Crystal & Symmetry & Theory & Reflectivity at 450 nm [%] & Reflectivity at 550 nm [%] & Reflectivity at 633 nm [%] & Reflectivity at 650 nm [%] \\
\hline
CaNi$_3$Ga$_2$ & P6/mmm & r2SCAN & 38 & 57 & 66 & 68 \\
YAu$_4$Zn$_3$ & R$\bar{3}$m & r2SCAN & 62 & 67 & 77 & 77 \\
La$_3$Al$_4$ & Immm & r2SCAN & 53 & 53 & 53 & 52 \\
YPd4P2 & Cmmm & r2SCAN & 46 & 52 & 56 & 56 \\
ZrRh$_6$Ge$_3$P & P$\bar{6}$m2 & r2SCAN & 51 & 54 & 52 & 52 \\
Sc$_2$Ag & Cmcm & r2SCAN & 46 & 51 & 52 & 52 \\
Ba$_2$Pt$_3$CuSn$_4$ & P$\bar{4}$m2 & r2SCAN & 42 & 60 & 63 & 63 \\
ScNbCo & C2/m & r2SCAN & 55 & 54 & 54 & 54 \\